When Al5W (P6_322) is calculated with RPBE + defect scattering theory (remark: not checked against measurements; this defect holds the excess only below a site fraction of about 7e-11 at 400 °C; only the initial slope, as a whole at.% may add far less; may not be converged with the cell's size), the residual resistivity per at.% of excess W (dilute limit, with Al vacancy as the compensating defect, at the 6g Al site) is 69.0 μΩ cm.